First-principles data

DFT (PBE) gives zinc-blende ZnS (remark: doubtful: it includes the strain energy of another functional's geometry) a total-energy difference E − E_P3m1 of -0.82 meV/atom.
PBE+D3(BJ) gives hexagonal TiReS2Te2 in P-6m2 an E_form of -0.59 eV atom⁻¹.
PBE+D3(BJ) gives InTaS2Se2 in Pm (-0.5% biaxial strain in the (100) plane) a lowest optical phonon frequency at Γ (imaginary shown as negative) of -133.6 cm-1.
DFT-LDA predicts that monoclinic ordered Ba0.5Ca0.5HfO3 in Pm has a density of 7.637 g/cm3, a mean nearest-neighbour distance of 2.137 Å, an a of 4.123 Å, a unit-cell parameter b of 5.766 Å, a c-axis lattice parameter of 5.766 Å and an average Hf-site bond length (6 nearest neighbors) of 2.051 Å.
WC predicts that tetragonal RbLaAu4O8 in I-4 (remark: doubtful: it includes the strain energy of another functional's geometry) has an E_form of -1.02 eV atom⁻¹.
r2SCAN meta-GGA predicts that Zr2CN in R-3m has a density of states within about 0.4 eV of the Fermi energy of 0.243 states/eV per atom and a relative energy vs. P-3m1 ordering of -34.19 meV/atom.
DFT (PBE) gives rhombohedral La5YO9 in R3 a mean atomic volume of 16.2 Å3/atom.
PBE+D3(BJ) predicts that monoclinic MgCaCl4 in P2/m has an average electron effective mass of 0.51 m_e.
DFT (PBE) gives orthorhombic ordered W0.75Mo0.25O3 in Pmmm (+1% uniaxial strain along [100]) a calculated Eg of 0.35 eV.
DFT (PBEsol) predicts that monoclinic TaVO5 in P2/m (+3% biaxial strain in the (001) plane, other dimensions held) has a mean nearest-neighbour distance of 1.789 Å, a shortest O–neighbor distance in the first coordination shell of 1.660 Å and a longest center-to-vertex distance in the O coordination polyhedron of 1.965 Å.
DFT-LDA gives orthorhombic SnSi2O6 in C222 an E_form of -2.58 eV atom⁻¹.
HSEsol gives monoclinic Ca2HfRuO6 in C2/m a net magnetic moment μ of 0.20 Bohr magnetons per atom.